crystal; system; theory; remark; net Rh growth per cycle (100 °C) [atoms/nm²]
Rh thermal ALD on Rh(211) with Rh(CH2CHCH2)(CO)2 as the precursor and O3 as the co-reactant; doses: 10 Pa for 2 s then 100 Pa for 10 s, with 5 s purges; a mean-field microkinetic model on RPBE//rev-vdW-DF2 (worse than guessing on published processes); "this model missed its lab check; every site acts as a step edge in the model; the precursor already loosens a ligand as it lands; the model has no sink for the precursor's carbon, so any that stays limits growth; saturation is unsure, as dense layers rebuild the surface; no growth of Rh, with solid RhO2 favoured; that may be false, as this functional puts deposition too far uphill; not yet steady"; 0.016